First-principles data

r²SCAN+rVV10 gives triclinic C18H20B2F6MnN12Sb (No. 2) an average Bader volume per Mn atom of 7.7 Å3, an average Bader volume per Sb atom of 8.2 Å3, an average Bader volume per B atom of 1.9 Å3, an average Bader volume per C atom of 11.1 Å3, an average Bader volume per N atom of 10.9 Å3 and an average Bader volume per H atom of 6.7 Å3.